When Sb_{Te} (site 4 of 4) in Cd5SeTe4 (space group #160) (x_Sb = 8.33%) is calculated with DFT-LDA (remark: doubtful: the moment doesn't fit the electron count, so bands are partly filled on this k-mesh), the net spin moment of the cell is 0.549 μB and the largest spin moment on one atom is 0.183 μB. When W_{Nb} in half-Heusler NbFeSb (site fraction 1/8) is calculated with r2SCAN meta-GGA (remark: doubtful), the net spin moment of the cell is 0.258 μB and the largest spin moment on one atom is 0.118 μB.